First-principles data

the reaction Ir(C2H4)2(acac)* + O* → Ir(CH3C(O)CC(CH3)O)(C2H4)2* + OH* on Ir(111) precovered with 7.4 O per nm² (1.61 nm² cell, acac: acetylacetonate) was studied in optB88-vdW//rev-vdW-DF2 (remark: the same calculation in rev-vdW-DF2 missed its lab check on clean surfaces' barriers; the clean surface's cell may differ in width), where its energy of the transition state less that on the clean surface, both relative to the gas equals 1.44 eV.
the reaction Rh(EtCp)(chd)* → Rh(cyclo[CH2CHCHCHCHCH])(EtCp)* + H* on Rh(211) precovered with 11.2 H per nm² (1.78 nm² cell, chd: 1,3-cyclohexadiene) was studied in optB88-vdW//rev-vdW-DF2 (remark: the same calculation in rev-vdW-DF2 missed its lab check on clean surfaces' barriers; the barrier may be far too high, as the path may not begin at the reactant's lowest pose; only an estimate, as no saddle converged; it binds differently on the clean surface; further bonds break past the saddle), where its energy of the transition state less that on the clean surface, both relative to the gas equals 1.21 eV.
Within r2SCAN+rVV10//rev-vdW-DF2, the reaction HCOOH* → COOH* + H* on Ru(10-15) precovered with 1.2 dmpd per nm² (1.69 nm² cell, dmpd: 2,4-dimethylpentadienyl) (remark: the same calculation in rev-vdW-DF2 missed its lab check on clean surfaces' barriers; the clean surface was searched harder than the layer; the clean surface's cell may differ in width; the clean surface's value is doubtful) is found to have an energy of the transition state less that on the clean surface, both relative to the gas of 0.33 eV.